DFT results

Q: What does optB88-vdW//rev-vdW-DF2 give for atomic H adsorbed on Rh(211) precovered with 5.6 C per nm² (1.07 nm² cell) (remark: the same calculation in rev-vdW-DF2 missed its lab check on clean surfaces; the layer rearranges into a lower form than its reference)?
A: The formation energy (against H2(g)) is -0.47 eV and the change in adsorption energy from the clean surface (positive if weaker) is 0.05 eV.